- ordered WS₀.₅Se₁.₅ (space group P3m1), -1% uniaxial strain along [1-100]: PBE+D3(BJ) hole mass (harmonic mean over directions) 0.806 m_e, energy relative to the unstrained cell 1.299 meV/atom, uniaxial stress, positive in tension -2.109 GPa